Computed values

Compound & Space group & System & Method & Remark & Result \\
\hline
bare Ru(0001) surface & - & tetrakis(tert-butoxo)hafnium adsorbed on a full inhibitor layer of trimethoxy(propyl)silane (bound by Si(nPr)(OMe)3 → SiC6H15O3* + ½ H2; 1.9 per nm²), less one molecule per cell,, 1.57 nm² supercell, gas pressure 10 Pa & transition-state theory on r2SCAN+rVV10 & not checked against measurements; with estimated vibrations & log10 of the equilibrium fractional coverage by the intact molecule at 250 °C, ignoring reactions -5.8 \\
a-HfO$_2$ slab with 6.7 surface OH per nm² & - & reaction OH* + iPrOH → OiPr* + H2O (iPrOH = isopropanol), 1.19 nm² supercell, gas pressure 10 Pa & transition-state theory on ωB97M-V//r2SCAN+rVV10 & not checked against measurements; one patch of a glass that a learned potential made & Arrhenius activation energy of the gaseous product's desorption step, 250 °C 0.91 eV; log10 of the first-order rate constant for desorption of the gaseous product in s⁻¹ at 250 °C 7.4 \\
4H-carborundum & - & substitutional antimony impurity at the silicon site (Sb$_{\mathrm{Si}}$), 4H polytype, Si(h) site, q = +1, no phonon-carrier scattering, directionally averaged & PBEsol (partly with r2SCAN force constants) + T-matrix and Boltzmann transport & the same calculation in r2SCAN missed its lab check on dopants that give free carriers; the defect's scattering is probably a little low; from a small supercell, whose images affect the defect strongly & defect concentration for a 10% reduction in lattice thermal conductivity at 300 K 1.2e+18 cm^-3; defect concentration for a 50% reduction in lattice thermal conductivity at 300 K 4e+19 cm^-3 \\
gas-phase reaction CH3CH2CCH → CH2CCH + CH3 & - & - & r2SCAN-D4//PBE0-D3(BJ) & - & ΔH_298K of reaction 283.2 kJ mol⁻¹ \\
gas-phase ion-pair formation e⁻ + SiMe(OH)2 → Si(OH)2⁺ + CH3⁻ + e⁻ & - & - & r2SCAN-D4//ωB97X-D3(BJ) & not checked against measurements & 0 K thermochemical threshold energy 10.75 eV \\
AlZr & #63 & off-center C_Al & PBEsol + defect scattering theory & not checked against measurements & direction-averaged residual resistivity per atomic percent in the dilute limit 47.6 μΩ cm per at.% \\
fcc elemental silver & - & cobalt–vacancy pair (Co$_{\mathrm{Ag}}$–Vac$_{\mathrm{Ag}}$), in the energetically most favorable arrangement on its migration route & GGA-PBEsol & - & on-site magnetic moment of the solute 1.7 μB; defect-induced change in total magnetic moment 1.5 μB \\
polar orthorhombic (space group No. 29) HfO$_2$ co-substituted with Al (6.25% of cation sites) and Ti (3.12% of cation sites) plus compensating O-site vacancies (1.56% of O sites) & - & mechanically free, single Hf$_{29}$Al$_2$TiO$_{63}$ SQS, monodomain, long axis as 1, polarization as 3, sign of P taken from the fluorite reference & r²SCAN & not checked against measurements & e33 piezoelectric coefficient -1.70 C/m2; e31 piezoelectric coefficient -2.85 C/m2; e32 piezoelectric coefficient -1.93 C/m2; e15 piezoelectric coefficient -0.51 C/m2; e24 piezoelectric coefficient 0.84 C/m2 \\
amorphous mixed oxide of indium, gallium and zinc in the atomic proportions 5:1:6 & - & Zn atom (bonded to 4 O at 1.91 to 2.09 Å), undefected host, quenched structure no. 4 & r2SCAN with semicore states & such values missed their lab check; a learned potential made the glass & ⁶⁷Zn quadrupolar coupling constant C_Q 21.3 MHz \\
SiO$_2$/Si(110) interface & - & Si atom (bonded to 4 Si at 2.35 to 2.36 Å; 2.5 Å from the defect's centre; 8.4 Å into the Si from the interface) at interstitial H (charge -1; 8.2 Å into the Si from the interface) in a stack & PBEsol ΔSCF on HSE06 geometries & atoms' shifts narrowly missed their lab check; one small model of the interface; the frozen core made Si's shifts 12% too large in test molecules & defect-induced shift in the Si 2p binding energy of the same atom -0.32 eV; initial-state contribution to the Si 2p core-level shift relative to the same atom without the defect -0.32 eV; core-hole screening contribution to the Si 2p shift with respect to the same atom in the absence of the defect 0.00 eV \\
free-standing (001) slab of polar orthorhombic (Pca21) Hf$_{0.5}$Zr$_{0.5}$O$_2$ with 6 cation layers & - & polar axis c, Hf and Zr in alternate planes, 1×2 cell, with 2 × (OH⁻ added on the positive face and H⁺ added on the negative face), doped with 1 Si for Hf per 53 Å² cell, dopants in the outermost cation layer at the polarization's positive face & LDA on r2SCAN+rVV10 geometries & not checked against measurements; sensitive to the arrangement of H & change in vacuum-level discontinuity on dopant incorporation (surface with positive polarization charge minus surface with negative polarization charge) -0.14 eV \\
amorphous InGaZnO4 of low density (4.75 g/cm³) & - & In atom (bonded to 5 O; 2.55 Å from the defect) at interstitial H (charge -1; as a hydroxyl; nearest metals Ga at 2.3 Å, In at 2.6 Å, Zn at 3.0 Å, Ga at 3.1 Å and In at 3.1 Å) & LAK on r2SCAN geometries & such values missed their lab check, which had only other elements; a learned potential made the glass; metals trap two of the electrons, and in HSE06 such forms are almost never as stable as charge +1 & C_Q(¹¹⁵In) -209 MHz \\
the gas-phase dissociative ionization e⁻ + SiBr(OMe) → Si(OMe) + Br⁺ + 2 e⁻ & - & - & PBE0-D3(BJ)//ωB97X-D3(BJ) & not checked against measurements & 0 K thermochemical threshold energy 15.69 eV \\
hydroxylated α-cristobalite SiO$_2$(101) with 4.9 single silanols per nm² & - & reaction O-SiMe3* + AlCl3 → O-AlCl2* + SiMe3Cl (inhibitor's displacement; following O-H* + SiMe3(NMe2) → O-SiMe3* + HNMe2; the grafted Si is bonded to one O of the surface), 1.63 nm² supercell & transition-state theory on RPBE//r2SCAN+rVV10 & not checked against measurements; a higher saddle may lie on the way; other bonds change too & common logarithm of the barrier-crossing frequency per free site, in s⁻¹, from the gas at 1 Torr and 300 °C -6.1; common logarithm of the barrier-crossing frequency per free site, in s⁻¹, from the gas at 1 Torr and 400 °C -5.2; common logarithm of the rate constant in s⁻¹ for the adsorbed reactant to cross the barrier at 100 °C -4.5; common logarithm of the rate constant in s⁻¹ for the adsorbed reactant to cross the barrier at 200 °C -1.0; common logarithm of the rate constant in s⁻¹ for the adsorbed reactant to cross the barrier at 300 °C 1.3; common logarithm of the rate constant in s⁻¹ for the adsorbed reactant to cross the barrier at 400 °C 2.9 \\
zinc-blende GeSi & F-43m & As on Si's site & HSE & a less sure level; this method missed its lab check & trap level E$_t$ − E$_v$ (+/0) 1.09 eV; trap depth E$_c$ − E$_t$ (+/0) 0.00 eV \\
antiparallel bilayer of MoSi2N4 in AbBcBbA AcCbCcA stacking & - & atomic planes listed from the bottom, A/B/C for anions and a/b/c for cations & optB86b-vdW & not checked against measurements; sensitive to the choice of valence shells & energy relative to AbBcBbA BaAcAaB stacking 74.29 meV per unit cell; vertical distance between the nearest atomic planes of adjacent layers 3.441 Å \\